DFT results

PBE gives the (0001) facet of rhombohedral dititanium trioxide (Ti2O3) (R-3c, No. 167) (thickness t = 6.9 Å) (remark: doubtful: it includes the strain energy of another functional's geometry) a specific surface energy of 1.63 J/m2.